Calculated properties

| formula | space group | theory | shear modulus [GPa] | E [GPa] |
|---|---|---|---|---|
| La5Tl2 | C2/c | DFT-r2SCAN | 12 | 32 |
| Cd₂RaAs₂ | No. 62 | r2SCAN+rVV10 | 24 | 63 |
| Nb₈Cu₂O₂₁ | No. 12 | DFT-r2SCAN | 87 | 231 |
| LiBTeO₅ | No. 2 | DFT-r2SCAN | 87 | 217 |
| Zr5CN4 | R-3m | DFT-r2SCAN | 165 | 408 |
| Ag4(SO4)Te | P213 | DFT-r2SCAN | 16 | 43 |
| HgIn31O48 | P-1 | DFT-r2SCAN | 62 | 165 |
| Ta₂Hf₄KSb₃S₁₈ | No. 12 | DFT-r2SCAN | 12 | 29 |
| Ir₆Mn₇NaAs | No. 129 | DFT-r2SCAN | 87 | 212 |
| Zr₂Si₂SbTe | No. 129 | DFT-r2SCAN | 49 | 114 |
| Cr₄O₅F₂ | No. 2 | r2SCAN+U+rVV10 | 92 | 235 |
| In₈Cd₃HgSe₁₆ | No. 115 | r2SCAN+rVV10 | 18 | 50 |